{"compound": "the intermediate in the aqueous cleavage of the Si-H bond of Si(SiH3)2F-H (a cluster model of silicon) by acid hydrolysis with H3O⁺", "system": "3 further explicit waters, etchant at 1 mol/L, associative path; at this point: adduct", "method": "B3LYP-D4/C-PCM", "Si–H(leaving group) distance [Å]": 1.477, "internuclear separation R(Si–O) of the new bond [Å]": 2.337, "angle between the newly bound group and the leaving group at the reaction center [degrees]": 78}
{"compound": "transition state in the aqueous oxidation of the Si-H bond of SiH(CH3)2-H (a cluster model of hydrogen-rich SiC or SiCO) by peracetic acid", "system": "3 further explicit waters, etchant at 1 mol/L, one-step oxidation; at this point: Si-O forms, H-O forms, Si-H breaks, O-O breaks and 2 H transfers", "method": "B3LYP-D4/C-PCM", "Si–H(leaving group) distance [Å]": 1.585, "imaginary-mode frequency νi (magnitude) [cm-1]": 773, "silicon–oxygen separation along the forming bond [Å]": 2.937, "bond angle between the attacking and departing groups [degrees]": 9}
{"compound": "second transition state in the aqueous cleavage of the Si-H bond of Si(OH)3-H by water (helped by H3PO4)", "system": "3 further explicit waters, etchant at 1 mol/L, associative path; at this point: Si-H breaks and 4 H transfers", "method": "B3LYP-D4/C-PCM", "Si–H(leaving group) distance [Å]": 1.737, "imaginary-mode frequency νi (magnitude) [cm-1]": 963}
{"compound": "intermediate in the aqueous cleavage of the Si-H bond of Si(SiH3)3-H (a cluster model of silicon) by HF", "system": "4 further explicit waters, etchant at 1 mol/L, associative path; at this point: adduct", "method": "B3LYP-D4/C-PCM", "Si–H(leaving group) distance [Å]": 1.492, "internuclear separation R(Si–F) of the new bond [Å]": 1.927, "angle between the newly bound group and the leaving group at the reaction center [degrees]": 86}